Fr2TeCl6 [Fm-3m] (+2.4% biaxial strain in the (110) plane) was studied in WC, where its calculated smallest direct gap equals 2.974 eV.
Within PBEsol, Rb2CaMgSb2 [P-4m2] is found to have a calculated smallest direct gap of 1.266 eV.